Compound	Symmetry	Method	Plasma frequency [eV]	Rms Fermi velocity [×10⁵ m/s]	Resistivity times mean free path [×10⁻¹⁶ Ω m²]	Lowest plasma frequency [eV]	Highest plasma frequency [eV]	Resistivity times mean free path along best axis [×10⁻¹⁶ Ω m²]
monoclinic Ca5Rh2Zn5	C2/m	DFT (r2SCAN)	3.61	4.77	19.8	2.85	4.06	15.5
hexagonal CeIr5	P6/mmm	DFT (r2SCAN)	4.56	3.56	9.41	4.05	5.44	7.01
monoclinic BaAg3Si2	C2/m	DFT (r2SCAN)	4.04	5.25	17.2	3.06	5.04	11.8
orthorhombic Y3PdO	Cmcm	DFT (r2SCAN)	2.57	2.74	22.0	1.54	3.16	14.8
monoclinic Zr6NbRh2	C2/m	DFT (r2SCAN)	2.88	2.87	18.4	2.65	3.03	17.0
Er3Ag3Ga8	Immm	DFT (r2SCAN)	3.05	5.99	33.8	2.38	3.44	28.5
tetragonal La3MgAg4	P4/mmm	DFT (r2SCAN)	4.36	4.84	13.3	3.79	4.62	11.7
hexagonal GaAl11	P6/mmm	DFT (r2SCAN)	9.87	13.1	6.88	9.73	9.93	6.81
trigonal Ta10Ga6B	P-31m	DFT (r2SCAN)	2.87	3.12	21.3	2.09	3.99	12.0
tetragonal V4WPt5	P4/mmm	DFT (r2SCAN)	3.88	3.29	13.0	2.87	4.29	10.7
orthorhombic Mg2RuB6	Pbam	DFT (r2SCAN)	2.50	3.06	24.8	1.77	3.35	13.3
orthorhombic Ca6Zn5In	Cmmm	DFT (r2SCAN)	4.78	6.15	14.4	4.43	5.19	12.2
TaNb2Sn	P42/mmc	DFT (r2SCAN)	3.46	2.78	12.5	3.42	3.55	11.8
tetragonal LaAu2AlGe	P4/nmm	DFT (r2SCAN)	4.78	7.38	17.2	4.40	4.96	15.7
orthorhombic Hf6ZrTi	Amm2	DFT (r2SCAN)	3.79	4.29	15.2	3.74	3.88	13.4
NbPd6Au5	Cmmm	DFT (r2SCAN)	3.79	5.41	20.5	3.39	4.45	16.2